Simulation summary

| compound | case | functional | remark | result |
|---|---|---|---|---|
| silicon (100) surface in the 2×1 reconstruction with one hydrogen atom bonded to each dimer atom | surface Si atom (bonded to 3 Si, and to N of the adsorbate; 1.2 Å below the adsorbate-free surface's top heavy atom) beside reacted NF3 (split into FN (on Si) and 2 × F (on Si)), adsorbed at a surface density of 0.85 × 10¹⁴ per cm² | HSE06 ΔSCF on r2SCAN+rVV10 geometries | other products may be lower | core-level Si 2p3/2 binding energy (from the vacuum level of the adsorbate-free surface, calibrated to one measured line) 104.65 eV; core-level Si 2p3/2 binding-energy shift (relative to the substrate's own line) 0.74 eV |
| (101)-oriented α-cristobalite SiO₂ with a single-silanol surface concentration of 4.9 × 10¹⁴ cm⁻² | surface Si atom (bonded to 4 O; 2.3 Å below the surface's top heavy atom; one of 4 alike) | r2SCAN ΔSCF on r2SCAN+rVV10 geometries | its lab check passed, but had no case like this | core-level Si 2p3/2 binding energy (from the vacuum level, calibrated to one measured line) 108.73 eV; core-level Si 2p3/2 binding-energy shift (relative to the substrate's own line) 0.09 eV; initial-state part of the Si 2p3/2 shift (relative to the substrate's own line) 0.04 eV; final-state (screening) part of the Si 2p3/2 shift (relative to the substrate's own line) 0.05 eV |